Simulation summary

formula & space group & case & method & result \\
\hline
monoclinic Pt$_2$Pd$_6$AsP & Cm, #8 & - & PBEsol+DMFT & maximum PM-phase persistent d-shell moment 0.029 Bohr magnetons; largest equal-time local magnetic moment of any d shell 0.733 Bohr magnetons; effective mass enhancement 1.036 \\
orthorhombic Pt$_4$NiCo$_5$ & Cmmm, #65 & - & PBEsol+DMFT & maximum PM-phase persistent d-shell moment 1.407 Bohr magnetons; largest equal-time local magnetic moment of any d shell 1.843 Bohr magnetons; effective mass enhancement 3.362 \\
tetragonal BaMn$_2$PAs & I4mm, #107 & Al on the Mn site, 1 of 10 replaced & PBEsol+DMFT & maximum PM-phase persistent d-shell moment 3.802 Bohr magnetons; largest equal-time local magnetic moment of any d shell 3.913 Bohr magnetons \\
Mn2ZrGe2 & - & (100) film, about 8 Å thick (on the ordered crystal's own axes) & PBEsol+DMFT & maximum PM-phase persistent d-shell moment 3.074 Bohr magnetons; largest equal-time local magnetic moment of any d shell 3.325 Bohr magnetons \\